Simulation summary

| Formula | Symmetry | Functional | Remark | ΔH_mix relative to TaMo₂B₂ (P4/mbm) and TaMo₂C₂ (P4/mbm) [meV/atom] |
|---|---|---|---|---|
| Ta₂Mo₄B₃C | Amm2 | PET-MAD-S 1.6 (machine-learned potential) | doubtful: the cell and its end members may not have kept one structure | 29.63 |